First-principles data

crystal  space group  case  theory  remark  result
NbSi$_{2}$ (niobium disilicide)  P6$_{2}$22, #180  unsupported (0001) film with a thickness of 0.22 nm, made, number of atomic layers N = 1  PBEsol on rescaled r2SCAN geometries  another spin state competes  electronic density of states at the Fermi energy, N(E$_{F}$) 2.95 states/(eV atom)
NbAs (niobium arsenide)  I4$_{1}$md, #109  unsupported (001) film with a thickness of 1.77 nm, made, non-symmetric slab, 12 layers of atoms, niobium-terminated upper face decorated with ordered oxygen adatoms at an areal density of 8.3 nm⁻²  RPBE on rescaled r2SCAN geometries  -  density of states at the Fermi energy per conductor atom 0.237 states/(eV atom)
Pt  Fm-3m  free-standing 0.68 nm thick (111) film, 3 atomic layers  DFT-PBEsol  -  electronic density of states at the Fermi energy, N(E$_{F}$) 2.32 states/(eV atom)
Ru (ruthenium)  P6$_{3}$/mmc, #194  unsupported (10$\bar{1}$0) film with a thickness of 2.35 nm, made, atomic layers: 20, termination: Ru (both surfaces), as-cut outer layer spacing: 0.78 Å  PBEsol on rescaled r2SCAN geometries  functionals differ widely on its moments  electronic density of states at the Fermi energy, N(E$_{F}$) 0.932 states/(eV atom)
NiAl (nickel monoaluminide)  Pm$\bar{3}$m, #221  unsupported (111) film with a thickness of 1.07 nm, made, thickness 13 atomic layers, two Al-terminated surfaces, plus an ordered top-side F adlayer, areal density 7.1 at./nm²  PBEsol on rescaled r2SCAN geometries  -  density of states at the Fermi energy per conductor atom 0.416 states/(eV atom)
Ag (silver)  Fm$\bar{3}$m, #225  unsupported (100) film with a thickness of 1.85 nm, made, 9 monolayers  PBEsol on rescaled r2SCAN geometries  -  electronic density of states at the Fermi energy, N(E$_{F}$) 0.263 states/(eV atom)
Pt$_{2}$Al$_{3}$ intermetallic  P$\bar{3}$m1, #164  randomly located aluminum vacancy defects (V_Al), 10% of Al sites, equivalent to 6.0 per 100 total lattice sites  r2SCAN on PBEsol geometries  -  electronic density of states at the Fermi energy, N(E$_{F}$) 0.27 states/(eV atom)
TiSi2  Fddd  free-standing 1.24 nm thick (111) film, with a the shortest axis and c the longest, 20 atomic layers, both faces Si-terminated and cut 0.28 Å above the next Si layer  RPBE on rescaled r2SCAN geometries  partly reconstructed from the ideal cut  electronic density of states at the Fermi energy, N(E$_{F}$) 0.487 states/(eV atom)
NiSi$_{2}$ (nickel disilicide)  Fm$\bar{3}$m, #225  unsupported (110) film with a thickness of 1.71 nm, made, 9 monolayers  RPBE on rescaled r2SCAN geometries  -  electronic density of states at the Fermi energy, N(E$_{F}$) 0.325 states/(eV atom)
WC  P-6m2  free-standing 4.97 nm thick (0001) film, 35 atomic layers, both faces W-terminated  PBEsol on rescaled r2SCAN geometries  -  electronic density of states at the Fermi energy, N(E$_{F}$) 0.157 states/(eV atom)
Mo$_{3}$Al intermetallic  Pm$\bar{3}$n, #223  unsupported (100) film with a thickness of 0.93 nm, made, 7 atomic planes, Al/Mo termination top and bottom  PBEsol on rescaled r2SCAN geometries  -  electronic density of states at the Fermi energy, N(E$_{F}$) 0.751 states/(eV atom)
MoSi$_{2}$ (molybdenum disilicide)  I4/mmm, #139  suspended 0.58 nm diameter [110]-oriented nanowire, Mo$_{3}$Si$_{6}$ per period, 9 atoms in total  PBEsol + non-self-consistent spin-orbit coupling on rescaled r2SCAN geometries  partly reconstructed from the ideal cut  smearing-broadened DOS(E$_{F}$) for an in-gap Fermi level 0.0336 states/(eV atom)
amorphous-phase Mo$_{80}$Al$_{20}$  -  formed by rapid cooling of the melt  DFT-PBEsol  one sample is partly crystalline; not fully relaxed; a learned potential made the glass  D(E$_{F}$) 0.75 states/(eV atom)
Al$_{3}$Sc (scandium trialuminide)  Pm$\bar{3}$m, #221  chemical (antisite) disorder, long-range atomic order 0.90, ordered limit 1, random limit 0  LDA on PBEsol geometries  -  electronic density of states at the Fermi energy, N(E$_{F}$) 0.41 states/(eV atom); per-atom energy increase over the pristine crystal 0.063 eV/atom
IrSi (iridium monosilicide)  Pnma, #62  random distribution of interstitial oxygen, c = 6.0/100 per lattice site  DFT-PBEsol  -  electronic density of states at the Fermi energy, N(E$_{F}$) 0.31 states/(eV atom)
Mo$_{3}$Si (trimolybdenum silicide)  Pm$\bar{3}$n, #223  randomly distributed Si_Mo substitutional defects, 8% of Mo sites, equivalent to 6.2 per 100 total lattice sites  r2SCAN on PBEsol geometries  -  electronic density of states at the Fermi energy, N(E$_{F}$) 0.49 states/(eV atom)
Au (gold)  Fm$\bar{3}$m, #225  suspended 0.77 nm diameter [111]-oriented nanowire, 19 atoms per unit cell  PBEsol on rescaled r2SCAN geometries  partly reconstructed from the ideal cut  electronic density of states at the Fermi energy, N(E$_{F}$) 0.319 states/(eV atom)
Ta$_{2}$Si (ditantalum silicide)  I4/mcm, #140  randomly located silicon vacancy defects (V_Si), 19% of Si sites, equivalent to 6.2 per 100 total lattice sites  DFT-PBEsol  -  electronic density of states at the Fermi energy, N(E$_{F}$) 0.68 states/(eV atom)
Nb (niobium)  Im$\bar{3}$m, #229  suspended 0.83 nm diameter [110]-oriented nanowire, 14 atoms per unit cell  PBEsol + non-self-consistent spin-orbit coupling on rescaled r2SCAN geometries  functionals differ widely on its moments; run without spin, though it may be magnetic  electronic density of states at the Fermi energy, N(E$_{F}$) 1.49 states/(eV atom)
Rh (rhodium)  Fm$\bar{3}$m, #225  unsupported (111) film with a thickness of 2.2 nm, made, 10 monolayers  RPBE on rescaled r2SCAN geometries  functionals differ widely on its moments  electronic density of states at the Fermi energy, N(E$_{F}$) 1.55 states/(eV atom)
Al$_{3}$Nb (niobium trialuminide)  I4/mmm, #139  random distribution of interstitial oxygen, tetragonal D022, 6.2 defects for every 100 host lattice sites  r2SCAN on PBEsol geometries  -  electronic density of states at the Fermi energy, N(E$_{F}$) 0.091 states/(eV atom)
Mo  Im-3m  free-standing 1.12 nm thick (110) film, 5 atomic layers  PBEsol on rescaled r2SCAN geometries  -  electronic density of states at the Fermi energy, N(E$_{F}$) 0.733 states/(eV atom)
MoP (molybdenum phosphide)  P$\bar{6}$m2, #187  unsupported (0001) film with a thickness of 1.75 nm, made, 11 atomic layers, symmetric P termination  PBEsol on rescaled r2SCAN geometries  -  electronic density of states at the Fermi energy, N(E$_{F}$) 0.520 states/(eV atom)
RuAl (ruthenium aluminide)  Pm$\bar{3}$m, #221  unsupported (111) film with a thickness of 1.12 nm, made, thickness 13 atomic layers, two Al-terminated surfaces, plus an ordered top-side H adlayer, areal density 6.5 at./nm²  PBEsol on rescaled r2SCAN geometries  -  density of states at the Fermi energy per conductor atom 0.975 states/(eV atom)